Simulation summary

Calculations on one impact of a neutral 25 eV Ar atom on pristine Si(100) in the p(2×2) asymmetric-dimer structure (incident at 75° from the normal, on a line that passes 0.90 Å from Si at the top and 1.96 Å from Si 0.7 Å below the top, slab at 0 K, at the moment of the greatest force on the projectile) with RPBE on r²SCAN geometries (remark: not checked against measurements; one trajectory, not a mean) yield a potential energy relative to the slab at rest and the projectile at infinity of 4.91 eV.